Calculated properties

GGA-PBEsol run on InGaPSb (space group Pmm2) (remark: without LO-TO splitting) finished: top optical phonon = 300 cm⁻¹